Task: estimate the r2SCAN meta-GGA result for CuZr2Y (Immm, #71).
Answer: avg. Bader charge (Y) 1.39 e, avg. Bader charge (Zr) 0.09 e and avg. Bader charge (Cu) -1.58 e

Task: estimate the HSE06 hybrid DFT result for HgMg3Cl8 (R-3m, #166).
Answer: calculated Eg 3.8 eV